compound, symmetry, system, functional, remark, computed band gap [eV], observed
Al1 Ga1 In2 Se3 Te1, Pm, -, AK13, -, 1.75, -
Cd2HgSe2Te, Imm2, -, optB86b-vdW, -, 0.00, -
Mo2S2SeTe, C2/m, -, rVV10, -, 0.59, -
Hf1 O2(010) surface, C2/m, slab thickness = 11.8 Å, HSE06, -, 5.45, bulk Hf1 O2 (phase not stated): band gap 6.0 eV
Ag2 In1 Sr2, C2/c, -, LDA, -, 0.00, -
O1 Sc2 Zr1(100) surface, Cmmm, slab thickness = 9.5 Å, PBEsol, -, 0.00, -
Ga4 Hg1 Sb4 Te1, Cm, -, HSE06, -, 0.48, -
Na1 S2 Ti1, -, "slab cut parallel to the (11-20) plane, thickness ≈ 10 Å", LDA, -, 0.00, -
In1 Nb2 Ru3, P4/mmm, -, WC, -, 0.00, -
CdHg2S3, Cc, "(010) surface, 6.2 Å film", PBEsol, -, 1.08, -
Pd5 Sn1, R32, -, TM, -, 0.00, -
Ir6 Mn1 Ti5(001) surface, P2/m, slab thickness = 6.6 Å, PBEsol, not the ground state, 0.00, -